1. hexagonal Sc6CuTe2 [P-62m], I(Te) defect, substitution level 1/6: r2SCAN meta-GGA length of lattice vector a 7.788 angstrom, unit cell dimension c 3.760 angstrom, average distance from the impurity site to the 9 nearest atoms 3.059 angstrom, ΔV_atom/V_atom 0.055 %
2. tetragonal Mg12RhIn3 [P4/mmm]: r2SCAN meta-GGA length of lattice vector a 4.363 angstrom, unit cell dimension c 17.61 angstrom
3. tetragonal ZnGeAs2 [P-4m2], Si(Ge) defect, substitution level 1/8: r2SCAN meta-GGA length of lattice vector a 3.969 angstrom, unit cell dimension c 5.684 angstrom, average distance from the impurity site to the 4 nearest atoms 2.396 angstrom, ΔV_atom/V_atom -0.618 %
4. trigonal Ba3Cu4P4 [P-3m1], B(P) defect (3-fold site), substitution level 1/12: r2SCAN meta-GGA length of lattice vector a 4.046 angstrom, unit cell dimension c 16.79 angstrom, average distance from the impurity site to the 3 nearest atoms 2.136 angstrom, ΔV_atom/V_atom -1.266 %